Calculated properties

HSE06 ΔSCF on r²SCAN+rVV10 geometries predicts that a C atom (in C2H8NOSi; bonded to 3 H and N; one of 2 alike) of the adsorbed product of the step O-SiH(NMe2)2* + H2O → O-SiH(NMe2)(OH)* + HNMe2 (earlier: SiH(NMe2)3 binds at O-H and loses NMe2 as HNMe2) on α-cristobalite SiO2(101) with 4.9 Q³ silanols/nm² (surface concentration Γ = 0.61 nm⁻²) (remark: its lab check passed, but had no case like this; the product may have lower forms) has a core-level C 1s binding energy (from the vacuum level of the adsorbate-free surface, calibrated to one measured line) of 291.31 eV.
HSE06 ΔSCF on r²SCAN+rVV10 geometries predicts that a C atom (in C8H13HfO; bonded to 3 H and Hf, and to Hf of the surface) of the adsorbed product of the step O-H* + Hf(MeCp)2Me(OMe) → O-Hf(MeCp)Me(OMe)* + MeCpH on monoclinic HfO2(-111) hydroxylated to 2.3 bridged and 2.3 terminal OH groups/nm² (surface concentration Γ = 0.76 nm⁻²) (remark: its lab check passed, but had no case like this; the product may have lower forms) has a core-level C 1s binding energy (from the vacuum level of the adsorbate-free surface, calibrated to one measured line) of 288.44 eV.
r²SCAN ΔSCF on r²SCAN+rVV10 geometries gives a C atom (in C4CoO4; bonded to O and Co, and to Co of the surface) of reacted Co2(CO)8 (split into 2 × C4CoO4 (on Co and Si)) on clean Si-Co-Si trilayer-terminated CoSi2(111) (surface concentration Γ = 0.91 nm⁻²) (remark: its lab check passed, but had no case like this; other products may be lower) a core-level C 1s binding energy (from the Fermi level, calibrated to one measured line) of 285.73 eV.
PBEsol ΔSCF on r²SCAN+rVV10 geometries predicts that a C atom (in C4H10AlO; bonded to 3 H and Al) of reacted AlMe2(OiPr) (split into C4H10AlO (on Ir and O) and CH3 (on O)) on (2×2) phase of fcc-site O on Ir(111) at 1/4 ML coverage (surface concentration Γ = 0.98 nm⁻²) (remark: its lab check passed, but had no case like this; other products may be lower) has a core-level C 1s binding energy (from the Fermi level, calibrated to one measured line) of 283.11 eV.
RPBE ΔSCF on r²SCAN+rVV10 geometries gives a C atom (in C6H19N2Si, which has no bond to the surface; bonded to 3 H and N; C-N 1.46 Å) of reacted SiMe2(NMe2)2 (turned into C6H19N2Si (with H from the slab, with no bond to the surface)) on Ru(0001) with 1 ML of H in fcc sites (surface concentration Γ = 0.99 nm⁻²) (remark: its lab check passed, but had no case like this; other products may be lower; the hole is probably overscreened in this small cell; a charge-transfer final state, so the main line may lie higher) a core-level C 1s binding energy (from the Fermi level, calibrated to one measured line) of 286.55 eV.
r²SCAN ΔSCF on r²SCAN+rVV10 geometries gives a C atom (bonded to H, 2 C and Pt) of intact adsorbed Pt(MeCp)Me3 on clean (100) surface of silicon with p(2×2) ordering of buckled dimers (surface concentration Γ = 0.85 nm⁻²) (remark: its lab check passed, but had no case like this; partly dissociated, with a bond stretched by over 18%; at best metastable, as a reacted form is lower; less sure, as electrons probably drifted into a level that the hole pulls down) a core-level C 1s binding energy (from the vacuum level of the adsorbate-free surface, calibrated to one measured line) of 289.42 eV.
r²SCAN ΔSCF on r²SCAN+rVV10 geometries predicts that a C atom (bonded to H and 2 C) of intact adsorbed aniline on pristine RuAl(110) (surface concentration Γ = 1.00 nm⁻²) (remark: its lab check passed, but had no case like this) has a core-level C 1s binding energy (from the Fermi level, calibrated to one measured line) of 284.34 eV.
RPBE ΔSCF on r²SCAN+rVV10 geometries predicts that a C atom (in C8H24N4Ta; bonded to 3 H and N; C-N 1.46 Å) of reacted Ta(NMe2)5 (split into C8H24N4Ta (on W) and C2H6N (on W)) on pristine tungsten (110) substrate (surface concentration Γ = 0.88 nm⁻²) (remark: its lab check passed, but had no case like this; other products may be lower) has a core-level C 1s binding energy (from the Fermi level, calibrated to one measured line) of 285.50 eV.
PBEsol ΔSCF on r²SCAN+rVV10 geometries predicts that a C atom (bonded to 3 H and N; one of 6 alike) of intact adsorbed SiH(NMe2)3 on clean α-Al2O3(0001) slab (surface concentration Γ = 0.73 nm⁻²) (remark: its lab check passed, but had no case like this) has a core-level C 1s binding energy (from the vacuum level of the adsorbate-free surface, calibrated to one measured line) of 291.43 eV.
HSE06 ΔSCF gives the mean line of the regular C atoms inside the 4H-SiC in a stack of SiO2 on the polar faces of 4H-SiC (model 4) (remark: one small model of the interface) a core-level C 1s binding energy (from the valence band maximum of 4H-SiC, calibrated to one measured line) of 281.50 eV.
r²SCAN ΔSCF on r²SCAN+rVV10 geometries gives a C atom (bonded to 2 H, O and C) of intact adsorbed EtOH on pristine copper (111) substrate (surface concentration Γ = 1.14 nm⁻²) (remark: the hole is probably overscreened in this small cell) a core-level C 1s binding energy (from the Fermi level, calibrated to one measured line) of 286.63 eV.
PBEsol ΔSCF on r²SCAN+rVV10 geometries gives a C atom (in CH3O3S; bonded to 3 H and S) of the adsorbed product of the step OH* + MeSO3H → O3SMe* + H2O on hydroxylated wz-ZnO(0001) (5.6 μ-OH nm⁻²) (surface concentration Γ = 0.92 nm⁻²) (remark: its lab check passed, but had no case like this; the slab has an unscreened polarization field; the slab's own field lowers the top's lines by roughly 0.2 eV against the substrate's; the product may have lower forms) a core-level C 1s binding energy (from the vacuum level of the adsorbate-free surface, calibrated to one measured line) of 289.97 eV.
r²SCAN ΔSCF on r²SCAN+rVV10 geometries gives a C atom (in C4H9S; bonded to 2 H, C and S) of reacted BuSH (split into C4H9S (on Mo) and H (on Mo)) on Mo(110) with half a monolayer of O adsorbed at three-fold hollows in a (2×1) pattern (surface concentration Γ = 0.89 nm⁻²) (remark: its lab check passed, but had no case like this; other products may be lower) a core-level C 1s binding energy (from the Fermi level, calibrated to one measured line) of 284.63 eV.
r²SCAN ΔSCF on r²SCAN+rVV10 geometries gives a C atom (in C4H10Al; bonded to 2 H, C and Al; C-C 1.53 Å, C-Al 1.97 Å) of reacted AlEt3 (split into C4H10Al (on O) and C2H5 (on Ga)) on clean amorphous InGaZnO4 (surface concentration Γ = 0.86 nm⁻²) (remark: its lab check passed, but had no case like this; one small patch, and a learned potential made the glass; other products may be lower) a core-level C 1s binding energy (from the vacuum level of the adsorbate-free surface, calibrated to one measured line) of 288.69 eV.
r²SCAN ΔSCF on r²SCAN+rVV10 geometries gives a C atom (in C4H11NSi; bonded to 2 H and Si, and to Si of the surface) of reacted SiMe3(NMe2) (split into C4H11NSi (on N and Si), H (on N) and CH3 (on Si)) on bare β-Si3N4(0001) (coverage 0.67 per nm²) (remark: its lab check passed, but had no case like this; the surface is metastable, as it has a lower form; other products may be lower) a core-level C 1s binding energy (from the vacuum level of the adsorbate-free surface, calibrated to one measured line) of 289.55 eV.
RPBE ΔSCF on r²SCAN+rVV10 geometries gives a C atom (bonded to 3 C) of intact adsorbed Pt(MeCp)Me3 on bare Pnma-NiSi(010) (shortest cell edge along b) (surface concentration Γ = 0.89 nm⁻²) (remark: its lab check passed, but had no case like this; the thin slab distorts; the surface is metastable, as it has a lower form; partly dissociated, with a bond stretched by over 18%; at best metastable, as a reacted form is lower) a core-level C 1s binding energy (from the Fermi level, calibrated to one measured line) of 284.40 eV.